modified spinel Mg2SiO4 was studied in r2SCAN, where its magnetic moment equals 0.00 μ_B/atom.